Calculated properties

Formula & Space group & System & Method & Remark & Result \\
\hline
the reaction SiI3OH* → SiI2OH* + I* on Si-terminated hexagonal MoSi2(10-11) & - & - & harmonic transition-state theory on optB88-vdW//rev-vdW-DF2 & the same calculation in rev-vdW-DF2 missed its lab check on barriers & log10(k$_{f}$/s⁻¹) at 200 °C 5.1; log10(k$_{f}$/s⁻¹) at 300 °C 6.4; log10(k$_{f}$/s⁻¹) at 400 °C 7.3; base-10 logarithm of the reactive sticking coefficient at 300 °C -4.1 \\
InGaZnO$_{4}$ & P2/m & Si$_{\mathrm{Ga}}$-V$_{\mathrm{In}}$ associate, ordered cation arrangement, most stable geometry at each charge q & HSEsol & not checked against measurements & charge-state -2 relaxation volume, Fermi level pinned to the valence band edge -3.0 Å^3; relaxation volume in charge state -2 with the Fermi level at the conduction band minimum -10.3 Å^3; biaxial strain coefficient of the formation energy ((001) plane, tensile strain positive) in charge state -2, Fermi energy at the valence-band maximum 93 meV/%; first derivative of the defect formation energy with respect to tensile strain, [100] uniaxial stress, q = -2, Fermi level pinned at the top of the valence band 24 meV/% \\